First-principles data

Crystal  Symmetry  System  Functional  Remark  Result
CrAuAl2  Pmmn  -  r2SCAN meta-GGA  -  ρ 7.55 g/cc; ΔE vs. competing phases 17 meV/atom; E_coh 3.87 eV atom⁻¹; N(E_F) 0.27 per eV per atom
Fe7Nb3Zr2  P-3m1  -  r2SCAN meta-GGA  the magnetic order is undecided  highest magnetic moment on any atom 2.70 μB; μ_0M 0.18 T; abs(P(E_F)) 2 %; energy advantage of parallel spin alignment over the best alternative arrangement -44.3 meV per magnetic atom
Cu15K13Te14  P3  -  optB86b-vdW  -  net spin moment 0.00 Bohr magnetons per atom
(111)-oriented Ti3BC2 surface  Cmcm  -  r2SCAN meta-GGA  -  surface energy γ 2.05 J/m²
ordered Sr0.25Ca0.75CrO2  Pmm2  -  r2SCAN+U  -  net spin moment 0.00 Bohr magnetons per atom
AlGaNi2S5  P3m1  -  r2SCAN+rVV10  -  highest magnetic moment on any atom 1.33 μB; μ_0M 0.00 T; energy advantage of parallel spin alignment over the best alternative arrangement -158 meV per magnetic atom
Ba2Ti2Te5  P212121  -  r2SCAN meta-GGA  -  atomic volume 34.6 Å³ per atom
SbTe2  P-3m1  without spin polarization  r2SCAN+rVV10  -  atomic volume 31.8 Å³ per atom
orthorhombic BeSiN2  -  -  HSE06 hybrid DFT  -  formation energy per atom -1.31 eV atom⁻¹
GaZn2MgN3  R3m  -  AFQMC on the volume (against r2SCAN)  -  relative change in cell volume on going from DFT to auxiliary-field QMC 1.1 %
GeTc2O6  P-31m  -  HSE06 hybrid DFT  -  theoretical E_g (direct) 3.13 eV; ρ 6.79 g/cc; ΔE vs. competing phases 91 meV/atom
ZnBe2Si3N6  Cm  -  HSE06 hybrid DFT  -  bulk modulus calculated with the HSE06 hybrid functional 229 GPa; elastic shear modulus μ at the HSE06 level 158 GPa; elastic modulus E at the HSE06 level 385 GPa
WSc2B6  R-3m  -  r2SCAN meta-GGA  -  net spin moment 0.00 Bohr magnetons per atom
BPF6  P3  -  r2SCAN+rVV10  -  ρ 2.31 g/cc; ΔE vs. competing phases 25 meV/atom; E_coh 4.65 eV atom⁻¹
SrMnO2(SO4)  P21/m  -  r2SCAN+U  -  ρ 3.88 g/cc; ΔE vs. competing phases 153 meV/atom
Ca4V3O7  R-3  -  HSE06 hybrid DFT  -  highest magnetic moment on any atom 2.24 μB; μ_0M 0.00 T; energy advantage of parallel spin alignment over the best alternative arrangement -113 meV per magnetic atom
Mn2Ba3As2Te2  Pnma  -  r2SCAN+rVV10  -  atomic volume 31.4 Å³ per atom
Na3LaBi2Se6  C2/m  -  r2SCAN+rVV10  -  atomic volume 26.9 Å³ per atom
CrYLaO6  P1  -  r2SCAN meta-GGA  -  theoretical energy gap 2.18 eV
GeSbSe4  Imm2  -  r2SCAN+rVV10  -  atomic volume 28.4 Å³ per atom
Ba2In2O5  I422  -  r2SCANh  -  formation energy per atom -2.18 eV atom⁻¹
NbNi3O6  P-1  -  r2SCAN+U  -  ρ 5.88 g/cc; ΔE vs. competing phases 43 meV/atom; N(E_F) 0.07 per eV per atom
CsLiF2  I4/mcm  -  HSE06 hybrid DFT  -  theoretical E_g (direct) 7.07 eV
LaScC2  P21/m  -  r2SCAN+rVV10  -  ρ 4.74 g/cc; ΔE vs. competing phases 139 meV/atom; E_coh 6.29 eV atom⁻¹; N(E_F) 0.25 per eV per atom
Ag2Hg2GeO5  P-4  -  r2SCAN+rVV10  -  atomic volume 15.0 Å³ per atom
NaLi4Sc6Cr3O36C10  P-3  -  r2SCAN meta-GGA  -  ρ 3.15 g/cc; ΔE vs. competing phases 17 meV/atom; E_coh 6.00 eV atom⁻¹
ScRhTiO6  P312  -  r2SCAN+U  -  highest magnetic moment on any atom 0.76 μB; μ_0M 0.00 T; energy advantage of parallel spin alignment over the best alternative arrangement -22 meV per magnetic atom
Mn3CrTiHf  R3m  double counting: fixed, bands: pbesol, kelvin: 600  PBEsol+DMFT at 600 K with a fixed double counting  -  percentage of magnetic-ion-derived states at the poorer edge of the DMFT gap E_g, reported as 0 if E_g is zero or set by a wide band 0.00 %
(111)-oriented InBiO3 surface  C2/c  -  r2SCAN meta-GGA  -  surface energy γ 0.74 J/m²
Hf3Sb  Pm-3n  -  r2SCAN meta-GGA  -  formation energy per atom -0.29 eV atom⁻¹
CuY3As2O2  P21/m  -  r2SCAN+rVV10  -  atomic volume 17.9 Å³ per atom
TiCr8ZnCu2S16  P-4m2  -  HSE06 hybrid DFT  -  theoretical energy gap 0.81 eV